Calculated properties

[r²SCAN+D3(BJ)] Pt₂S₃Se, P substituting for S (site 3 of 3) in a sheet, 1/18 substitution: energy of substitution = 1.3 eV
[DFT (r2SCAN)] Ca₂Ir₂InSn₃ [Cm], neutral interstitial Sn, 32-atom simulation cell: D(E) averaged from about 0.4 eV below to about 0.4 eV above EF = 0.335 states/eV per atom
[DFT (r2SCAN)] VRhAs, (100) film, about 12 Å thick, with P for the outermost As (remark: doubtful): work function = 3.8 eV
[SCAN+rVV10] Mg₆Ga₅Al(001) slab [Immm], 6.4 Å thin film (remark: doubtful: it includes the strain energy of another functional's geometry): γ_surf = 0.9 J m⁻²